First-principles data

r²SCAN run on a-Si-C-N (29 at.% C and 8 at.% N, balance Si, ρ = 2.668 g/cm³) (remark: a learned potential made the glass) finished: zero-frequency dielectric constant = 15.0
r2SCAN with HSE06's shift run on a-Te0.63Ge0.37 (remark: a learned potential made the glass) finished: refractive index at a wavelength of 1550 nm = 4.512
r2SCAN+D3 run on a-S0.7As0.24Ga0.06 (remark: a learned potential made the glass) finished: formation energy per atom = -0.104 eV atom⁻¹
r²SCAN run on a-Hf0.68Si0.32Ox (remark: a learned potential made the glass) finished: zero-frequency dielectric constant = 13.1
r²SCAN run on amorphous Si35Te65 (remark: a learned potential made the glass) finished: zero-frequency dielectric constant = 11.5
r2SCAN+rVV10 run on a-Ge0.63Zr0.3Bi0.07O1.96 (remark: a learned potential made the glass) finished: volumetric mass density = 4.759 g/cm³, modulus of elasticity in tension = 77.2 GPa, average coordination number of the cations = 4.92, average distance between bonded atoms = 1.943 Å, formation energy per atom = -2.27 eV atom⁻¹
r²SCAN run on a-Hf0.85Si0.15Ox (remark: a learned potential made the glass) finished: zero-frequency dielectric constant = 15.6
r2SCAN with HSE06's shift run on a-Si0.5Al0.25Y0.25O1.75 (remark: a learned potential made the glass) finished: computed Tauc optical gap = 6.41 eV, refractive index at a wavelength of 633 nm = 1.654
r2SCAN+rVV10 run on amorphous Si95Al5 oxynitride with 37% N (remark: a learned potential made the glass) finished: volumetric mass density = 2.523 g/cm³, modulus of elasticity in tension = 117 GPa, average coordination number of the cations = 3.96, average distance between bonded atoms = 1.680 Å, formation energy per atom = -2.14 eV atom⁻¹
r²SCAN run on a-Ta0.55Al0.25La0.13Si0.07O2.08 (remark: a learned potential made the glass) finished: zero-frequency dielectric constant = 14.2
r2SCAN+rVV10 run on amorphous Sb34Te58S8 (remark: a learned potential made the glass) finished: volumetric mass density = 5.663 g/cm³, modulus of elasticity in tension = 20.2 GPa, ⟨CN⟩ = 2.61, average distance between bonded atoms = 2.842 Å, formation energy per atom = -0.0108 eV atom⁻¹
r2SCAN with HSE06's shift run on a-Se0.55As0.18Ge0.16Te0.11 (remark: a learned potential made the glass; this method failed a lab check: Tauc gap, between like materials) finished: computed Tauc optical gap = 1.44 eV
r2SCAN with HSE06's shift run on amorphous Si55Al45 oxynitride with 31% N (remark: a learned potential made the glass) finished: computed Tauc optical gap = 5.42 eV, refractive index at a wavelength of 633 nm = 1.734
r2SCAN+rVV10 run on a-Sb0.51S0.36Ge0.13 (remark: a learned potential made the glass) finished: volumetric mass density = 4.829 g/cm³, modulus of elasticity in tension = 27.9 GPa, ⟨CN⟩ = 2.85, average distance between bonded atoms = 2.616 Å, formation energy per atom = -0.0630 eV atom⁻¹
r2SCAN+rVV10 run on a-Se0.33Ge0.32Te0.24As0.11 (remark: a learned potential made the glass) finished: volumetric mass density = 4.844 g/cm³, modulus of elasticity in tension = 22.5 GPa, ⟨CN⟩ = 2.73, average distance between bonded atoms = 2.505 Å, formation energy per atom = -0.0547 eV atom⁻¹
r2SCAN with HSE06's shift run on amorphous In35Sn29Zn21Ge15 oxide (remark: a learned potential made the glass) finished: refractive index at a wavelength of 633 nm = 2.062